According to HSE06 on r2SCAN+rVV10 geometries, sphalerite-structure AlN:(Li,P) with 12.5 at.% Li and 12.5 at.% P relative to all cations (stress-free, one quasi-random Al36Li6P6N48 cell) (remark: this method missed its lab check) has a calculated band gap (counting any defect levels) of 2.35 eV.
According to HSE06 on r2SCAN+rVV10 geometries, Sc-doped polar orthorhombic Hf₀.₅Zr₀.₅O₂ (Pca2₁) with Sc on 12.5% of cation sites and charge-compensating vacancies on 3.12% of O sites ((001) film at -2% biaxial strain, one quasi-random Hf14Zr14Sc4O62 cell, lowest unconstrained path found for polarization reversal in 32 formula units) (remark: the polar phase is strongly distorted) has a calculated band gap (at the transition state) of 5.38 eV.
At the HSE level, Hf₀.₅Zr₀.₅O₂:(Y,F) in the polar Pca2₁ phase, 12.5% cation-site Y and 6.25% anion-site F (stress-free, one quasi-random Hf14Zr14Y4O60F4 cell) (remark: not checked against measurements) shows a calculated band gap (counting any defect levels) of 5.76 eV.
At the HSE06 on r2SCAN+rVV10 geometries level, sphalerite-structure GaN:(Be,Sn) with 12.5 at.% Be and 12.5 at.% Sn relative to all cations (stress-free, one quasi-random Ga36Be6Sn6N48 cell) (remark: this method missed its lab check) shows a calculated band gap (counting any defect levels) of 2.57 eV.
At the HSE06 on r2SCAN+rVV10 geometries level, the polar o-phase of Hf₀.₅Zr₀.₅O₂ (Pca2₁) ((011) film at -3% biaxial strain, one quasi-random Hf16Zr16O64 cell, uniform polarization reversal with oxygen crossing the cation planes, through Pbcm) shows a calculated band gap (at the transition state) of 5.60 eV.
At the rev-vdW-DF2 level, monolayer CdCl₂ on monolayer ZrSe₂ in antiparallel AbC AcB stacking (sites lettered from the bottom, anions in capitals, strained to a common lattice) (remark: not checked against measurements) shows a calculated band gap of 0.48 eV.
At the HSE06 on r2SCAN+rVV10 geometries level, antipolar Pbca-HfO₂ with 9.38% of the host cations replaced by yttrium and 9.38% by phosphorus (stress-free, one quasi-random Hf26Y3P3O64 cell) (remark: not checked against measurements) shows a calculated band gap (counting any defect levels) of 5.51 eV.
At the optB86b-vdW level, a bilayer of ZrSSe (Se-Zr-S from the bottom) on ZrSSe (S-Zr-Se from the bottom) in AbC AcB stacking (sites lettered from the bottom, anions in capitals) (remark: not checked against measurements) shows a calculated band gap of 0.55 eV.
According to GGA-PBEsol, Ba-doped antipolar orthorhombic Pbca Hf₀.₅Zr₀.₅O₂ with 3.12% Ba on the cation sites and 1.56% charge-compensating O vacancies on the O sites (clamped to the polar phase's (111) plane at +2% biaxial strain, in its own lowest orientation, one quasi-random Zr16Hf15BaO63 cell) (remark: not checked against measurements) has a calculated band gap (counting any defect levels) of 3.76 eV.
At the HSE06 on r2SCAN+rVV10 geometries level, magnesium- and germanium-codoped wurtzite GaN, with 4.17% and 4.17% of cation sites occupied, respectively (stress-free, one quasi-random Ga44Mg2Ge2N48 cell, uniform polarization reversal through the layered hexagonal structure) shows a calculated band gap (at the transition state) of 2.65 eV.
At the HSE06 on r2SCAN+rVV10 geometries level, the SnS-type monolayer Ge₂SSe with Ge and S in the upper half and Ge and Se in the lower half (relaxed from a polar start) (remark: not checked against measurements; another form is lower than the polar one) shows a calculated band gap of 2.17 eV.
At the HSE06 on r2SCAN+rVV10 geometries level, a 5-layer stack of InSe in AbbA BccB CaaC BccB AbbA stacking (sites lettered from the bottom, anions in capitals) (remark: not checked against measurements) shows a calculated band gap of 1.43 eV.
According to rev-vdW-DF2, a bilayer of boron phosphide on WSSe (S-W-Se from the bottom) in AbA Cb stacking (sites lettered from the bottom, anions in capitals, strained to a common lattice) (remark: not checked against measurements) has a calculated band gap of 0.57 eV.
According to HSE06 on r2SCAN+rVV10 geometries, layered hexagonal (held flat) AlN with Mg on 12.5% of the cation sites and Ge on 12.5% of the cation sites (stress-free, one quasi-random Al36Mg6Ge6N48 cell) (remark: this method missed its lab check) has a calculated band gap (counting any defect levels) of 3.45 eV.
At the HSE06 on r2SCAN+rVV10 geometries level, tetragonal (P42/nmc) Hf0.25Zr0.75O2 with Sc on 12.5% of the cation sites and compensating vacancies on 3.12% of the O sites (stress-free, one quasi-random Zr21Hf7Sc4O62 cell) (remark: not checked against measurements) shows a calculated band gap (counting any defect levels) of 5.67 eV.
At the HSE06 on r2SCAN+rVV10 geometries level, lithium- and tantalum-codoped wurtzite GaN, with 12.5% and 12.5% of cation sites occupied, respectively (stress-free, one quasi-random Ga36Li6Ta6N48 cell) (remark: this method missed its lab check) shows a calculated band gap (counting any defect levels) of 1.46 eV.